Simulation summary

Task: estimate the DFT-r2SCAN result for Y₅Au₂Sn in I4/mcm.
Answer: R at λ = 450 nm 42 %, R at λ = 550 nm 47 %, R at λ = 633 nm 54 % and R at λ = 650 nm 54 %

Task: estimate the DFT-r2SCAN result for ScC (scandium monocarbide) in Pnma.
Answer: R at λ = 450 nm 27 %, R at λ = 550 nm 28 %, R at λ = 633 nm 30 % and R at λ = 650 nm 31 %

Q: What does DFT-r2SCAN give for ZrNi₅Si in P4/mmm?
A: The R at λ = 450 nm is 59 %, the R at λ = 550 nm is 63 %, the R at λ = 633 nm is 63 % and the R at λ = 650 nm is 64 %.

Task: estimate the r2SCAN+rVV10 result for TiVS4 in C2/m.
Answer: R at λ = 450 nm 27 %, R at λ = 550 nm 43 %, R at λ = 633 nm 43 % and R at λ = 650 nm 42 %

Q: What does DFT-r2SCAN give for InSn₂S₄ in Cmmm?
A: The R at λ = 450 nm is 38 %, the R at λ = 550 nm is 36 %, the R at λ = 633 nm is 34 % and the R at λ = 650 nm is 33 %.

Q: What does DFT-r2SCAN give for MnFeAs in P6̄2m?
A: The R at λ = 450 nm is 43 %, the R at λ = 550 nm is 49 %, the R at λ = 633 nm is 50 % and the R at λ = 650 nm is 50 %.

Q: What does DFT-r2SCAN give for Ta₄MnCo in I422?
A: The R at λ = 450 nm is 53 %, the R at λ = 550 nm is 57 %, the R at λ = 633 nm is 61 % and the R at λ = 650 nm is 61 %.

Task: estimate the DFT-r2SCAN result for Fe₂Ge in P3̄m1.
Answer: R at λ = 450 nm 49 %, R at λ = 550 nm 59 %, R at λ = 633 nm 56 % and R at λ = 650 nm 56 %

Task: estimate the DFT-r2SCAN result for Mn2Ni3Ge in R-3m.
Answer: R at λ = 450 nm 52 %, R at λ = 550 nm 57 %, R at λ = 633 nm 57 % and R at λ = 650 nm 58 %

Task: estimate the DFT-r2SCAN result for Sc₄Ni₃Ga in R3̄m.
Answer: R at λ = 450 nm 43 %, R at λ = 550 nm 36 %, R at λ = 633 nm 37 % and R at λ = 650 nm 37 %

Q: What does r2SCAN+rVV10 give for Sb₄Te₃ in R3̄m?
A: The R at λ = 450 nm is 75 %, the R at λ = 550 nm is 71 %, the R at λ = 633 nm is 72 % and the R at λ = 650 nm is 72 %.

Task: estimate the r2SCAN+rVV10 result for Sn₃Sb₂As in I4/mmm.
Answer: R at λ = 450 nm 82 %, R at λ = 550 nm 82 %, R at λ = 633 nm 81 % and R at λ = 650 nm 81 %